Calculated properties

According to DFT-r2SCAN, Ta at the Σ5 (310)[001] symmetric tilt grain boundary in bcc W (1.26 solute atoms per nm²) (remark: this method missed its lab check) has a minimum segregation energy over all sites, relative to the most stable bulk W site (negative if bound) of -0.12 eV.